| crystal | system | theory | remark | ¹⁷O NMR quadrupolar coupling parameter C_Q [MHz] |
|---|---|---|---|---|
| amorphous InGaZnO4 of low density (5.53 g/cm³) | O atom (bonded to 2 Ga and 1 Zn; 2.91 Å from the defect) (the lower in coupling of 2 such) at an O vacancy holding one H (charge -1; as H on metal; the missing O was bonded to 1 Ga and 2 Zn; nearest metals Ga at 1.6 Å, Zn at 2.4 Å, Zn at 2.8 Å, Zn at 3.3 Å and Ga at 3.3 Å) | HSE06 on r2SCAN geometries | such values missed their lab check; a learned potential made the glass; metals trap two of the electrons, and in HSE06 such forms are almost never as stable as charge +1 | 5.31 |